Calculated properties

GGA-PBEsol predicts that trigonal HfZrSiO6 in P3m1, #156 has a volume of 9.8 Å³/atom. PET-OMat-S (machine-learned potential) gives WAu4 in R-3m an energy of formation of 0.16 eV/atom.